Calculated properties

According to r2SCAN, Sc5YN6 (C2/m, monoclinic) has an rms displacement of N along the a axis at 298 K of 0.064 Å, a u_rms(N) along b at 298 K of 0.064 Å and a 298 K rms displacement ⟨u_c²⟩^(1/2) of nitrogen atoms of 0.064 Å.
According to HSE06 with spin–orbit coupling, n-type conduction in lanthanum gallium oxide (Imma, orthorhombic) has an absolute Seebeck coefficient S(T = 900 K) at doping level N = 1e+18 cm⁻³ of -524 μV/K, an absolute Seebeck coefficient S(T = 900 K) at doping level N = 1e+19 cm⁻³ of -328 μV/K and an absolute Seebeck coefficient S(T = 900 K) at doping level N = 1e+20 cm⁻³ of -150 μV/K.
According to r2SCAN, NbNaSe2 (P63/mmc, hexagonal) (600 K) has a κ_lat (a axis) of 5.8 W/m-K, a b-axis lattice thermal conductivity of 5.8 W/m-K and a phonon thermal conductivity parallel to c of 1.9 W/m-K.
According to PBEsol with spin–orbit coupling, CuLa2Sb4 (P-4m2, tetragonal) has a highest phonon energy ħω_max of 26 meV.
According to HSE06 with spin–orbit coupling, n-type conduction in Cr2AgYO8 (I-4, tetragonal) has an absolute Seebeck coefficient S(T = 900 K) at doping level N = 1e+18 cm⁻³ of -715 μV/K, an absolute Seebeck coefficient S(T = 900 K) at doping level N = 1e+19 cm⁻³ of -517 μV/K, an absolute Seebeck coefficient S(T = 900 K) at doping level N = 1e+20 cm⁻³ of -319 μV/K and an absolute Seebeck coefficient S(T = 900 K) at doping level N = 1e+21 cm⁻³ of -134 μV/K.
According to r²SCAN+rVV10, 1T-zirconium(IV) selenide has a 298 K rms displacement ⟨u_c²⟩^(1/2) of zirconium atoms of 0.127 Å, a square root of the mean-square displacement (MSD) of Zr along an axis normal to c at 298 K of 0.085 Å, a 298 K rms displacement ⟨u_c²⟩^(1/2) of selenium atoms of 0.100 Å and a square root of the mean-square displacement (MSD) of Se along an axis normal to c at 298 K of 0.092 Å.
According to r2SCAN, V5Se4 (C2/m, monoclinic) has a V root mean square displacement (1D RMSD) at 0 K of 0.043 Å and a Se root mean square displacement (1D RMSD) at 0 K of 0.039 Å.
According to r²SCAN with spin–orbit coupling, electrons in Sr4Sn4O11 (Pm) (remark: The undoped crystal's own electrons and holes change the coefficient by 10 μV/K or more up to 10¹⁹ per cm³ at 600 K and up to 10¹⁹ at 900 K, and the second set's often at heavier doping and lower temperature too. Those values hang on the gap, and on giving electrons and holes the same relaxation time. r2SCAN usually makes a gap too narrow. HSE06 gives these bands a gap of 0.64 eV) has an absolute Seebeck coefficient S(T = 900 K) at doping level N = 1e+18 cm⁻³ of -147 μV/K, an absolute Seebeck coefficient S(T = 900 K) at doping level N = 1e+19 cm⁻³ of -189 μV/K and an absolute Seebeck coefficient S(T = 900 K) at doping level N = 1e+20 cm⁻³ of -140 μV/K.